Relaxed structures from a DFT study of a Si vacancy near the interface of SiO2 on 4H-SiC(11-20)

They can include metastable forms and reference structures, such as a clean host or a free molecule. Learned potentials proposed many of the starting structures, and made any amorphous part.

A periodic cell (C160H8O114Si211, charge -1, net moment 1 μB), relaxed in HSE06:
493
Lattice="10.6618 10.0772 0 -10.6618 10.0772 0 0.455 0.5969 26.1351" pbc="T T T"
C -2.558 12.194 0.539
C 8.105 12.188 0.542
C -4.246 9.521 0.604
C 6.411 9.52 0.632
Si -7.857 10.232 0.635
Si 2.798 10.227 0.647
C -7.835 12.154 0.585
C 2.827 12.151 0.605
Si 4.57 5.184 0.74
C -6.108 7.077 0.663
C 4.548 7.073 0.692
Si -4.316 7.619 0.668
Si 6.338 7.621 0.689
Si -2.545 10.288 0.724
Si 8.113 10.286 0.74
Si 4.576 15.267 0.742
Si 1.022 2.631 0.765
C 0.934 4.528 0.791
C -4.323 4.593 0.837
Si -0.739 5.349 0.802
C -0.618 7.219 0.75
C -9.574 9.516 0.772
C 1.077 9.512 0.768
Si 1.024 12.709 0.778
Si -4.333 12.805 0.776
Si 6.333 12.801 0.789
C 0.936 14.607 0.79
C -4.326 14.674 0.833
Si -0.738 15.432 0.805
C -0.601 17.301 0.765
Si 1.164 7.669 0.92
Si 1.186 17.748 0.907
Si -1.64 2.724 2.149
Si -1.643 12.804 2.148
Si 0.129 0.168 2.239
C -3.392 7.106 2.228
C 7.275 7.104 2.234
Si -1.619 7.768 2.243
C -6.984 9.613 2.203
C 3.673 9.611 2.212
C -1.651 9.655 2.236
C 9.017 9.655 2.244
Si -5.211 10.221 2.162
Si 0.122 10.246 2.235
Si 5.446 10.222 2.177
Si -6.967 12.739 2.19
Si 3.699 12.741 2.201
C 0.12 2.051 2.261
C 3.682 4.545 2.251
C -1.635 4.616 2.279
Si -3.411 5.221 2.324
Si 1.91 5.155 2.301
Si -6.937 7.71 2.258
Si 3.716 7.707 2.273
C -5.202 12.109 2.256
C 0.118 12.129 2.266
C 5.461 12.109 2.271
C 3.687 14.625 2.255
C -1.634 14.695 2.279
Si 1.915 15.234 2.3
Si -3.411 15.298 2.322
Si -1.611 17.846 2.252
C 1.981 7.025 2.391
C 1.992 17.103 2.383
C -4.306 9.61 3.722
C 6.357 9.61 3.731
C -7.87 12.129 3.741
C 2.792 12.131 3.747
C -2.531 12.16 3.72
C 8.133 12.159 3.725
Si 1.011 2.672 3.798
C -4.312 4.566 3.822
C 1.015 4.553 3.825
Si -0.751 5.207 3.815
Si 4.577 5.191 3.79
C -6.047 7.094 3.78
C -0.748 7.108 3.787
C 4.614 7.091 3.785
Si -4.282 7.727 3.771
Si 1.033 7.713 3.837
Si 6.381 7.726 3.774
C -9.632 9.603 3.771
C 1.025 9.603 3.769
Si -7.86 10.237 3.756
Si 2.798 10.239 3.759
Si -2.537 10.267 3.763
Si 8.127 10.267 3.769
Si -4.314 12.752 3.782
Si 1.012 12.752 3.8
Si 6.351 12.753 3.792
C -4.314 14.642 3.817
C 1.018 14.633 3.823
Si -0.749 15.285 3.815
Si 4.579 15.271 3.794
C -0.741 17.186 3.791
Si 1.04 17.79 3.833
Si 0.134 0.159 5.315
C 0.127 2.049 5.326
Si -1.645 2.685 5.297
C -1.644 4.571 5.334
C 3.685 4.563 5.317
Si -3.419 5.2 5.344
Si 1.912 5.193 5.344
C -3.408 7.096 5.311
C 7.258 7.096 5.306
Si -6.96 7.716 5.316
Si -1.639 7.725 5.319
Si 3.699 7.714 5.314
C -6.973 9.605 5.295
C -1.649 9.616 5.296
C 3.688 9.604 5.295
C 9.015 9.617 5.3
Si -5.199 10.236 5.284
Si 0.13 10.237 5.311
Si 5.462 10.237 5.289
C -5.202 12.127 5.305
C 0.126 12.127 5.323
C 5.462 12.129 5.318
Si -6.98 12.75 5.296
Si -1.647 12.762 5.291
Si 3.684 12.753 5.299
C -1.643 14.649 5.329
C 3.689 14.643 5.323
Si -3.419 15.276 5.338
Si 1.915 15.272 5.345
Si -1.635 17.803 5.322
C 1.923 7.089 5.351
C 1.926 17.167 5.352
C -6.076 7.091 6.846
C -0.747 7.094 6.848
C 4.588 7.089 6.836
Si -4.302 7.717 6.845
Si 6.361 7.717 6.836
C -9.64 9.605 6.85
C -4.311 9.604 6.823
C 1.02 9.605 6.845
C 6.351 9.606 6.828
Si -7.863 10.234 6.843
Si -2.537 10.239 6.836
Si 2.796 10.235 6.838
Si 8.127 10.24 6.839
C -7.87 12.127 6.835
C -2.539 12.132 6.824
C 2.794 12.129 6.832
C 8.125 12.134 6.835
Si -4.316 12.752 6.844
C -0.743 17.173 6.85
Si 1.017 2.674 6.867
C -4.31 4.565 6.868
C 1.021 4.562 6.87
Si -0.752 5.199 6.864
Si 4.579 5.192 6.853
Si 1.028 7.716 6.87
Si 1.016 12.753 6.862
Si 6.348 12.754 6.858
C -4.309 14.642 6.859
C 1.023 14.642 6.869
Si -0.751 15.277 6.859
Si 4.579 15.274 6.863
Si 1.031 17.794 6.874
C 0.126 2.054 8.406
Si -1.649 2.678 8.385
C -1.642 4.565 8.389
C 3.689 4.559 8.381
Si -3.419 5.195 8.4
Si 1.918 5.192 8.402
C -3.413 7.087 8.376
C 1.921 7.089 8.39
C 7.255 7.092 8.356
Si -6.968 7.714 8.384
Si -1.638 7.715 8.383
Si 3.695 7.712 8.367
C -6.978 9.602 8.378
C -1.648 9.602 8.366
C 3.683 9.602 8.37
C 9.015 9.608 8.367
Si -5.202 10.232 8.372
Si 0.126 10.235 8.384
Si 5.457 10.236 8.373
C -5.206 12.125 8.364
C 0.124 12.129 8.393
C 5.456 12.129 8.388
Si -6.981 12.746 8.384
Si -1.651 12.753 8.373
Si 3.678 12.751 8.377
C -1.641 14.643 8.377
C 3.686 14.639 8.392
Si -3.415 15.272 8.391
Si 1.913 15.273 8.405
C 1.92 17.168 8.4
Si -1.635 17.795 8.383
Si 0.131 20.315 8.392
C -4.314 4.56 9.932
C 1.035 4.562 9.938
Si -0.742 5.193 9.919
Si 4.592 5.185 9.912
C -6.081 7.084 9.908
C -0.735 7.084 9.906
C 4.595 7.083 9.875
Si -4.302 7.71 9.912
Si 1.035 7.713 9.923
Si 6.367 7.715 9.882
C -9.646 9.609 9.924
C -4.316 9.594 9.9
C 1.014 9.604 9.918
C 6.343 9.608 9.908
Si -7.867 10.231 9.929
Si -2.543 10.228 9.904
Si 2.787 10.229 9.912
Si 8.123 10.237 9.9
C -7.875 12.123 9.919
C -2.545 12.122 9.892
C 2.78 12.121 9.896
C 8.118 12.132 9.918
Si -4.322 12.743 9.91
Si 1.006 12.752 9.943
Si 6.339 12.752 9.935
C -4.302 14.636 9.92
C 1.022 14.639 9.931
Si -0.75 15.273 9.91
Si 4.569 15.268 9.938
C -0.737 17.169 9.911
Si 1.03 17.795 9.935
Si 1.02 2.674 9.958
C 3.723 4.543 11.445
C -1.634 4.564 11.443
C -3.386 7.076 11.428
C 1.941 7.088 11.445
C 7.282 7.094 11.384
Si -6.972 7.706 11.444
Si -1.616 7.709 11.441
Si 3.716 7.699 11.406
C -1.649 9.588 11.424
C 3.676 9.588 11.445
C 9.01 9.617 11.42
Si -5.214 10.233 11.447
Si 5.434 10.246 11.447
C -5.211 12.114 11.409
Si -1.674 12.739 11.44
Si 3.648 12.74 11.437
C -1.638 14.636 11.417
Si -1.614 17.802 11.45
C 0.127 2.07 11.522
Si -1.649 2.682 11.458
Si -3.416 5.189 11.461
Si 1.948 5.191 11.469
C -6.984 9.594 11.463
Si 0.116 10.24 11.458
C 0.101 12.137 11.488
C 5.43 12.134 11.47
Si -6.974 12.73 11.467
C 3.667 14.622 11.47
Si -3.402 15.263 11.458
Si 1.894 15.272 11.481
C 1.911 17.165 11.469
Si 0.131 20.327 11.468
C -6.026 7.015 12.905
C 4.691 7.025 12.855
Si -4.283 7.714 12.943
Si 6.393 7.751 12.863
Si 8.08 10.246 12.928
C -2.589 12.052 12.928
C 2.708 12.085 12.91
C 1.078 4.607 13.024
Si 4.657 5.14 12.962
Si -0.714 5.211 12.952
C -0.711 7.089 12.978
Si 1.064 7.729 12.987
C -4.349 9.575 12.962
C 0.995 9.602 12.99
C 6.304 9.629 12.981
Si -2.586 10.176 12.954
Si 2.767 10.197 12.992
Si -7.861 10.256 13.022
C -7.862 12.145 13.013
C 8.072 12.132 12.977
Si -4.36 12.663 13.022
Si 6.313 12.761 13.024
C -4.21 14.579 13.03
C 6.354 14.636 13.015
C 1.013 14.679 13.038
Si 4.564 15.223 13.017
Si -0.805 15.296 12.96
C -0.756 17.193 13.023
Si 1.045 17.81 13.023
C 1.024 19.693 12.991
Si 1.066 2.71 13.084
Si 0.976 12.779 13.054
O 7.323 7.283 14.126
C -3.417 14.759 14.302
Si -1.68 2.718 14.428
Si 3.873 7.608 14.364
Si -6.807 7.672 14.409
C -1.673 9.52 14.443
C 8.986 9.599 14.38
Si -1.777 12.729 14.409
Si 3.536 12.66 14.428
C -1.883 14.614 14.382
C -1.631 4.593 14.464
C 3.752 4.585 14.545
Si -3.391 5.28 14.491
Si 1.991 5.325 14.538
C -3.401 7.13 14.488
C 2.063 7.2 14.49
Si -1.643 7.672 14.505
C -6.934 9.507 14.499
C 3.747 9.453 14.501
Si 0.025 10.196 14.493
Si 10.703 10.208 14.459
C -5.214 12.05 14.466
C 5.324 12.118 14.535
C 2.058 17.266 14.546
Si -1.789 17.817 14.531
C 0.063 2.026 14.583
Si 5.436 10.226 14.579
Si -5.197 10.27 14.552
C 0.012 12.094 14.574
Si -6.873 12.733 14.562
C 3.663 14.561 14.604
Si 1.896 15.392 14.592
H -2.187 9.901 15.332
H 8.555 10.089 15.254
O -4.113 15.057 15.447
O 4.692 6.926 15.639
H 2.859 12.115 15.622
O -5.898 7.243 15.739
H -7.667 12.321 15.744
O 0.741 15.127 15.711
O -4.257 4.98 15.845
O 0.975 5.037 15.782
Si 4.946 5.298 15.785
O -0.947 6.899 15.826
O -4.45 9.445 15.799
O 3.104 9.403 15.81
O -7.623 9.477 15.799
O 0.593 9.457 15.836
O 5.441 12.752 15.842
Si -0.882 15.331 15.818
O -1.187 16.925 15.794
O 0.518 19.513 15.82
Si -0.63 5.293 15.885
Si -4.363 7.822 15.948
Si 1.796 8.38 15.933
O -2.247 12.318 15.946
Si 1.768 18.493 15.947
O 0.342 2.399 15.978
O 6.111 9.657 15.959
O 8.463 12.405 15.958
O 0.29 12.49 15.963
Si 4.957 14.339 15.983
Si 7.172 8.499 16.446
Si -0.96 2.788 16.927
Si -1.035 12.845 16.901
O -1.031 4.408 17.198
O -1.205 14.457 17.153
O 4.646 4.856 17.307
O 1.692 7.604 17.34
O -3.687 7.494 17.402
O 4.361 14.627 17.45
O 1.633 17.745 17.366
O 6.679 7.78 17.829
O -0.969 2.059 18.34
O -0.985 12.162 18.331
Si -6.017 14.475 18.844
Si 1.779 7.814 18.933
Si -3.457 8.128 18.881
O -2.031 8.914 18.964
Si 4.551 14.299 19.008
Si 1.699 17.956 18.956
O -4.782 9.019 19.14
O -6.72 13.046 19.067
O 3.36 8.085 19.204
O 8.52 9.089 19.18
O -7.399 8.168 19.257
Si 7.05 8.405 19.27
O 0.651 8.909 19.343
O 4.186 12.762 19.297
O -4.493 14.396 19.343
O 6.093 14.478 19.438
O 0.576 19.056 19.37
O 5.807 9.415 19.53
O -6.766 10.57 19.516
O 3.85 5.416 19.805
O 1.474 6.492 19.828
Si -6.228 9.11 19.836
O 1.39 16.629 19.829
Si -1.291 2.189 19.913
O 3.392 10.409 19.858
Si -1.333 12.219 19.898
O 3.605 15.238 19.9
Si 4.295 9.113 20.021
Si -0.798 9.239 19.985
O -3.379 7.087 20.108
Si -7.276 11.948 20.098
O 7.823 12.62 20.144
Si -0.821 19.401 20.107
O 1.778 1.974 20.198
O 1.764 12.397 20.227
O -2.88 12.554 20.174
Si 3.288 11.913 20.311
O 7.123 7.318 20.426
O -0.911 10.777 20.44
O 9.773 10.859 20.569
Si -3.733 13.832 20.646
O -0.396 3.291 20.674
Si 2.563 5.699 20.735
O -0.53 13.343 20.729
Si 6.902 13.822 20.678
Si 2.415 15.841 20.804
Si 1.076 2.981 21.253
O 1.892 4.361 21.299
Si 0.945 13.22 21.339
O -2.881 15.044 21.276
O -2.902 4.911 21.366
O -0.917 8.464 21.391
O -6.073 8.769 21.412
O 4.475 8.62 21.541
O 1.579 14.684 21.545
O -0.918 18.55 21.465
Si -3.453 6.407 21.566
O -6.827 12.025 21.649
Si -3.473 16.465 21.731
O 5.886 13.322 21.804
O -4.739 13.428 21.821
O 3.719 11.989 21.861
O 3.059 6.512 22.046
O 3.059 16.772 21.96
O -4.983 6.466 22.102
O 5.685 6.347 22.324
Si -6.233 7.462 22.353
Si 4.394 7.314 22.473
Si -5.614 12.369 22.637
O -2.536 7.057 22.723
Si 5.034 12.323 22.711
O 1.059 2.347 22.755
Si -1.657 8.403 22.815
O 0.998 12.447 22.772
O -2.474 17.054 22.852
Si -1.652 18.442 22.889
O 5.89 11.005 23.022
O -4.749 11.066 22.987
O -2.664 9.618 23.137
O 7.971 9.559 23.187
O -6.257 7.922 23.9
Si -3.468 10.773 23.929
O -0.625 3.744 24.047
O 4.378 7.841 23.986
O -0.52 8.31 23.97
Si 7.18 10.736 23.96
O -2.563 12.118 23.959
O 8.072 12.091 23.965
O -6.156 12.999 24.011
O -0.492 18.382 24.01
O 4.585 13.009 24.087
O -0.609 13.87 24.094
Si 0.869 3.143 24.151
Si 0.87 13.229 24.18
O 2.218 4.046 24.358
O 2.247 14.092 24.367
O -3.061 4.55 24.465
O -3.06 14.642 24.465
Si -2.012 3.292 24.773
Si -2.005 13.391 24.783
Si 3.636 3.674 25.125
Si 3.653 13.745 25.157
Si 3.948 8.339 25.435
Si -6.698 8.353 25.384
Si -0.354 8.983 25.421
O -4.175 10.478 25.386
O 6.474 10.472 25.419
Si -2.885 5.781 25.533
O -3.207 7.399 25.484
O 7.439 7.416 25.496
O -6.788 9.988 25.499
O 3.866 9.976 25.514
O -1.505 10.115 25.544
Si -2.892 15.876 25.532
Si -0.348 19.067 25.452
O 0.776 2.455 25.621
O 4.323 5.09 25.552
O 0.973 9.951 25.559
O 9.149 10.109 25.559
O 0.777 12.526 25.64
O 4.317 15.177 25.564
O 0.972 20.041 25.57
O -1.276 5.632 25.699
O 2.46 7.736 25.744
H -4.646 12.972 25.739
O -1.285 15.739 25.708
O 2.477 17.827 25.716
H 6.019 12.962 25.76
H 1.913 5.528 26.057
H 1.915 15.604 26.055

A periodic cell (C160H8O114Si211, charge -2, net moment 2 μB), relaxed in HSE06:
493
Lattice="10.6618 10.0772 0 -10.6618 10.0772 0 0.455 0.5969 26.1351" pbc="T T T"
C -2.557 12.19 0.542
C 8.104 12.189 0.543
C -4.246 9.518 0.62
C 6.415 9.519 0.622
Si -7.86 10.225 0.634
Si 2.799 10.225 0.635
C -7.832 12.149 0.592
C 2.827 12.149 0.596
Si 4.572 5.186 0.737
C -6.111 7.072 0.669
C 4.548 7.074 0.666
Si -4.319 7.618 0.676
Si 6.341 7.619 0.676
Si -2.544 10.285 0.732
Si 8.117 10.285 0.734
Si 4.573 15.261 0.738
Si 1.026 2.632 0.777
C 0.935 4.528 0.791
C -4.325 4.593 0.837
Si -0.739 5.349 0.805
C -0.613 7.219 0.753
C -9.582 9.511 0.761
C 1.077 9.511 0.76
Si 1.024 12.709 0.778
Si -4.33 12.802 0.783
Si 6.331 12.801 0.786
C 0.935 14.606 0.79
C -4.325 14.672 0.832
Si -0.74 15.428 0.804
C -0.61 17.297 0.754
Si 1.173 7.668 0.906
Si 1.175 17.745 0.906
Si 0.128 0.168 2.236
Si -1.64 2.725 2.152
C -3.39 7.105 2.231
C 7.272 7.106 2.229
Si -1.615 7.769 2.246
C -6.987 9.613 2.203
C 3.674 9.613 2.202
C -1.647 9.656 2.24
C 9.016 9.656 2.241
Si -5.213 10.222 2.171
Si 0.126 10.246 2.234
Si 5.449 10.222 2.171
Si -6.964 12.74 2.195
Si 3.697 12.74 2.196
Si -1.641 12.804 2.151
Si -1.614 17.846 2.247
C 0.121 2.052 2.268
C 3.684 4.548 2.25
C -1.634 4.617 2.282
Si -3.41 5.222 2.325
Si 1.912 5.157 2.301
Si -6.941 7.709 2.26
Si 3.719 7.709 2.259
C -5.2 12.11 2.264
C 0.12 12.13 2.267
C 5.461 12.11 2.268
C 3.685 14.625 2.251
C -1.634 14.695 2.279
Si 1.912 15.235 2.3
Si -3.411 15.3 2.321
C 1.985 7.028 2.383
C 1.986 17.106 2.383
C -4.305 9.614 3.729
C 6.357 9.614 3.728
C -7.869 12.133 3.744
C 2.793 12.133 3.744
C -2.529 12.163 3.725
C 8.133 12.163 3.727
Si 1.013 2.676 3.803
C -4.312 4.569 3.822
C 1.017 4.558 3.825
Si -0.749 5.21 3.818
Si 4.579 5.196 3.791
C -6.047 7.097 3.78
C -0.745 7.112 3.789
C 4.614 7.096 3.778
Si -4.281 7.73 3.775
Si 1.037 7.717 3.833
Si 6.381 7.73 3.773
C -9.633 9.607 3.77
C 1.028 9.607 3.767
Si -7.861 10.242 3.757
Si 2.801 10.241 3.756
Si -2.535 10.271 3.769
Si 8.127 10.27 3.77
Si -4.311 12.757 3.79
Si 1.012 12.754 3.802
Si 6.351 12.756 3.793
C -4.312 14.647 3.816
C 1.018 14.636 3.824
Si -0.75 15.288 3.816
Si 4.579 15.274 3.792
C -0.744 17.19 3.788
Si 1.038 17.794 3.834
Si 0.133 0.166 5.317
C 0.128 2.056 5.328
Si -1.645 2.69 5.301
C -1.643 4.578 5.335
C 3.688 4.571 5.318
Si -3.418 5.206 5.345
Si 1.915 5.2 5.347
C -3.406 7.102 5.312
C 1.924 7.096 5.35
C 7.257 7.103 5.308
Si -6.96 7.722 5.316
Si -1.636 7.732 5.323
Si 3.702 7.721 5.314
C -6.973 9.611 5.295
C -1.648 9.623 5.301
C 3.689 9.611 5.291
C 9.014 9.623 5.303
Si -5.198 10.243 5.291
Si 0.133 10.244 5.314
Si 5.464 10.242 5.291
C -5.199 12.134 5.314
C 0.128 12.134 5.326
C 5.463 12.135 5.318
Si -6.977 12.758 5.3
Si -1.645 12.769 5.298
Si 3.685 12.758 5.298
C 3.689 14.649 5.32
C -1.642 14.656 5.33
Si -3.418 15.283 5.34
Si 1.916 15.278 5.346
Si -1.636 17.809 5.324
C 1.926 17.174 5.351
C -6.074 7.099 6.842
C 4.588 7.098 6.838
Si -4.301 7.727 6.849
Si 6.362 7.725 6.847
C -4.31 9.614 6.83
C 1.021 9.615 6.846
C 6.352 9.615 6.828
Si -7.863 10.244 6.844
Si 2.799 10.243 6.839
Si 8.127 10.247 6.847
Si -2.535 10.25 6.844
C -7.867 12.137 6.834
C -2.536 12.143 6.833
C 2.796 12.138 6.831
C 8.126 12.141 6.837
Si 1.018 2.684 6.87
C -4.308 4.574 6.867
C 1.023 4.572 6.871
Si -0.75 5.207 6.867
Si 4.581 5.203 6.859
C -0.746 7.104 6.852
Si 1.031 7.726 6.873
C -9.64 9.614 6.851
Si -4.314 12.764 6.857
Si 1.018 12.763 6.867
Si 6.349 12.761 6.861
C -4.307 14.652 6.856
C 1.026 14.651 6.869
Si -0.749 15.286 6.864
Si 4.581 15.282 6.859
C -0.743 17.182 6.851
Si 1.031 17.803 6.875
C 0.126 2.063 8.405
Si -1.648 2.687 8.39
C -1.642 4.575 8.388
C 3.69 4.573 8.385
Si -3.414 5.206 8.4
Si 1.918 5.205 8.408
C -3.41 7.101 8.377
C 1.92 7.102 8.394
C 7.254 7.104 8.369
Si -6.966 7.725 8.381
Si -1.637 7.729 8.388
Si 3.698 7.722 8.378
C -6.977 9.613 8.377
C -1.649 9.618 8.373
C 3.685 9.612 8.368
C 9.015 9.617 8.377
Si -5.202 10.248 8.381
Si 5.462 10.243 8.381
Si 0.127 10.25 8.39
C -5.203 12.139 8.384
C 0.127 12.143 8.399
C 5.46 12.139 8.392
Si -6.979 12.763 8.383
Si -1.65 12.769 8.387
Si 3.683 12.762 8.378
C -1.637 14.656 8.38
C 3.694 14.651 8.387
Si -3.416 15.284 8.395
Si 1.919 15.284 8.407
C 1.923 17.18 8.397
Si -1.636 17.804 8.39
Si 0.129 20.324 8.397
C -4.298 4.574 9.931
C 1.022 4.576 9.935
Si -0.747 5.206 9.922
Si 4.594 5.199 9.931
C -6.069 7.098 9.897
C -0.743 7.102 9.912
C 4.593 7.097 9.889
Si -4.296 7.728 9.915
Si 1.03 7.73 9.929
Si 6.37 7.721 9.916
C -9.647 9.621 9.93
C -4.316 9.613 9.912
C 1.01 9.623 9.92
C 6.346 9.616 9.909
Si -7.871 10.245 9.925
Si 2.791 10.243 9.912
Si 8.122 10.241 9.924
Si -2.542 10.252 9.914
C -7.876 12.136 9.907
C -2.542 12.143 9.913
C 2.788 12.136 9.896
C 8.122 12.139 9.922
Si -4.319 12.776 9.936
Si 6.346 12.76 9.944
C -4.292 14.659 9.909
C 1.035 14.656 9.935
Si -0.746 15.286 9.919
Si 4.591 15.281 9.926
C -0.736 17.181 9.912
Si 1.031 17.806 9.935
Si 1.015 2.69 9.956
Si 1.014 12.769 9.951
C -1.631 4.574 11.448
C 3.684 4.571 11.447
C -3.387 7.105 11.44
C 1.922 7.105 11.445
C 7.28 7.102 11.423
Si -6.958 7.717 11.431
Si 3.703 7.712 11.422
C -1.658 9.621 11.437
C 3.674 9.604 11.434
C 9.011 9.618 11.448
Si -6.983 12.771 11.443
Si 3.673 12.756 11.433
C -1.621 14.656 11.43
C 0.119 2.08 11.514
Si -1.657 2.683 11.468
Si -3.406 5.202 11.47
Si 1.932 5.21 11.472
Si -1.618 7.737 11.45
C -6.986 9.605 11.457
Si 5.442 10.244 11.46
Si -5.223 10.261 11.452
Si 0.116 10.265 11.467
C -5.22 12.131 11.453
C 5.446 12.141 11.476
C 0.114 12.162 11.501
Si -1.659 12.778 11.46
C 3.709 14.641 11.451
Si -3.413 15.279 11.502
Si 1.944 15.288 11.472
C 1.935 17.182 11.454
Si -1.619 17.804 11.46
Si 0.121 20.333 11.479
C -6.008 7.039 12.897
C 4.633 7.047 12.881
Si 6.376 7.71 12.947
C -7.901 12.133 12.944
C 2.738 12.112 12.901
C -4.319 14.622 12.915
Si -0.701 15.305 12.938
C 1.077 4.625 13.039
Si -0.711 5.23 12.959
Si 4.645 5.168 12.998
C -0.72 7.112 12.982
Si 1.059 7.75 12.992
Si -4.281 7.756 12.953
C -4.363 9.648 12.99
C 0.993 9.623 12.989
C 6.298 9.619 12.973
Si -2.584 10.24 12.968
Si 2.767 10.233 12.971
Si 8.072 10.199 12.991
Si -7.887 10.254 13.001
C -2.578 12.122 12.972
C 8.087 12.11 12.99
Si -4.323 12.821 13.003
C 6.379 14.634 13.02
C 1.113 14.702 13.033
Si 4.603 15.232 13.005
C -0.701 17.183 12.987
Si 1.071 17.822 13.009
C 1.007 19.703 13.01
Si 1.032 2.728 13.071
Si 6.327 12.733 13.052
Si 1.02 12.804 13.062
Si -1.685 2.726 14.432
Si -6.79 7.712 14.391
Si 3.82 7.696 14.368
C -1.681 9.557 14.439
Si 3.585 12.642 14.431
Si -1.694 12.806 14.425
C -1.409 14.598 14.435
C -1.628 4.61 14.465
Si -3.378 5.303 14.492
C -3.403 7.166 14.497
C 2.032 7.225 14.501
C 7.237 7.266 14.477
Si -1.643 7.706 14.508
C 3.691 9.537 14.455
C 8.984 9.527 14.46
C -6.922 9.561 14.494
Si 0.031 10.213 14.497
Si 10.68 10.209 14.507
Si -7.049 12.749 14.466
C 2.093 17.299 14.524
Si -1.669 17.721 14.521
C 0.059 2.036 14.589
C 3.729 4.559 14.571
Si 2.004 5.351 14.577
Si 5.471 10.11 14.642
Si -5.192 10.298 14.599
C 0.072 12.095 14.58
C 5.368 12.064 14.587
C -5.248 12.225 14.571
C 3.738 14.562 14.58
Si 2.006 15.405 14.595
H -2.168 9.939 15.343
H 8.455 9.867 15.359
H 2.868 12.167 15.628
O -5.897 7.293 15.73
O 2.985 9.541 15.735
H -7.729 12.23 15.672
O -4.934 13.06 15.718
O 0.964 5.066 15.802
O -0.972 6.922 15.833
O 4.553 7.276 15.754
O 6.152 9.246 15.816
O -7.595 9.498 15.794
O -4.446 9.494 15.834
O 1.004 15.159 15.846
O -0.948 16.98 15.836
O -4.23 5.01 15.855
Si -0.638 5.318 15.889
Si 1.768 8.423 15.93
O 0.508 9.438 15.855
O 5.487 12.759 15.866
Si -0.627 15.377 15.893
Si 1.792 18.503 15.946
O 0.57 19.555 15.86
O 0.337 2.431 15.978
Si 6.214 7.324 16.014
Si -4.365 7.849 15.96
O -2.183 12.386 15.954
O 8.457 12.428 15.96
O 0.356 12.496 15.963
Si 4.997 14.339 15.974
Si -5.604 14.585 15.956
O -4.44 15.655 16.12
Si -0.97 2.819 16.925
Si -0.955 12.884 16.907
O -1.049 4.436 17.201
O -1.031 14.493 17.206
O 1.666 7.647 17.34
O 1.685 17.725 17.349
O 4.241 4.464 17.38
O -3.741 7.523 17.431
O 4.368 14.66 17.42
O 6.919 7.49 17.508
O -0.973 2.095 18.336
O -0.943 12.157 18.323
Si 1.724 7.81 18.934
Si -3.521 8.147 18.916
Si 7.139 8.169 18.924
Si -6.15 14.306 18.927
Si 1.725 17.873 18.946
O -2.074 8.883 18.993
O 8.592 8.914 19.005
Si 4.548 14.325 18.975
O 3.303 8.014 19.243
O -4.83 9.078 19.166
O 5.841 9.119 19.196
O -7.355 7.997 19.255
O -6.565 12.806 19.312
O 4.051 12.838 19.279
O -4.597 14.451 19.348
O 0.618 8.932 19.351
O 6.103 14.412 19.381
O 0.623 18.988 19.368
O -7.043 10.388 19.68
O 3.62 10.405 19.659
O 1.369 6.495 19.823
O 1.384 16.548 19.823
Si -1.341 2.127 19.9
O 3.651 5.224 19.851
Si -6.278 9.013 19.878
Si 4.387 9.028 19.869
Si -1.352 12.222 19.874
O 3.698 15.33 19.886
Si -0.835 9.236 19.996
Si -0.834 19.302 20.008
O -3.494 7.098 20.142
O 7.771 12.546 20.145
O -2.901 12.59 20.084
O 7.181 7.172 20.202
O 1.738 2.075 20.261
Si -7.351 11.819 20.272
Si 3.3 11.826 20.254
O 1.723 12.136 20.26
O -1.004 10.767 20.444
O 9.714 10.763 20.461
Si -3.808 13.813 20.602
O -0.503 3.22 20.738
O -0.509 13.293 20.737
Si 6.88 13.783 20.65
Si 2.432 5.71 20.769
Si 2.444 15.783 20.784
Si 0.978 3.021 21.321
O -2.921 4.885 21.323
Si 0.972 13.09 21.319
O -2.946 14.977 21.299
O -0.928 8.452 21.401
O -6.057 8.647 21.437
O 4.574 8.662 21.435
O 1.697 14.522 21.444
O -0.93 18.517 21.412
O 1.675 4.464 21.452
Si -3.49 6.366 21.579
Si -3.493 16.46 21.594
O -4.826 13.317 21.739
O -6.928 11.86 21.829
O 3.738 11.878 21.806
O 5.841 13.322 21.776
O 3.026 6.608 21.985
O 3.026 16.688 22.001
O -4.999 6.363 22.177
O 5.658 6.376 22.192
Si -6.253 7.362 22.392
Si 4.398 7.372 22.384
O -2.547 7.024 22.715
Si -5.639 12.306 22.67
Si 5.016 12.294 22.679
O -2.54 17.081 22.749
O 1.009 2.322 22.794
Si -1.669 8.371 22.821
O 1.006 12.398 22.795
Si -1.671 18.435 22.832
O -4.743 11.025 23.016
O 5.91 11.012 23.017
O -2.668 9.586 23.159
O 7.992 9.578 23.165
O -6.273 7.872 23.922
O 4.372 7.879 23.916
Si -3.458 10.749 23.95
Si 7.199 10.742 23.95
O -0.533 8.283 23.979
O -2.561 12.101 23.966
O 8.09 12.099 23.965
O -6.108 13.008 24.038
O 4.539 12.986 24.047
O -0.529 18.36 23.985
O -0.617 3.772 24.082
O -0.613 13.856 24.083
Si 0.864 3.136 24.178
Si 0.865 13.215 24.179
O 2.231 4.017 24.365
O 2.231 14.096 24.365
O -3.062 4.554 24.467
O -3.061 14.631 24.465
Si -2.01 3.3 24.78
Si -2.006 13.381 24.78
Si 3.649 3.664 25.135
Si 3.645 13.738 25.141
Si -6.704 8.339 25.393
Si 3.953 8.341 25.39
Si -0.36 8.973 25.422
O -4.175 10.474 25.405
O 6.484 10.474 25.407
Si -0.359 19.053 25.425
Si -2.89 5.785 25.535
O -3.215 7.403 25.486
O 7.446 7.407 25.486
O -6.791 9.976 25.498
O 3.867 9.978 25.498
O -1.513 10.105 25.55
Si -2.891 15.866 25.529
O 0.771 2.448 25.645
O 4.319 5.09 25.555
O 0.965 9.948 25.553
O 9.151 10.108 25.551
O 0.772 12.524 25.645
O 4.323 15.162 25.555
O 0.967 20.026 25.555
O -1.283 5.644 25.707
O 2.466 7.738 25.724
H -4.643 12.965 25.75
O -1.284 15.725 25.705
O 2.47 17.816 25.723
H 6.017 12.966 25.752
H 1.914 5.525 26.056
H 1.914 15.602 26.055
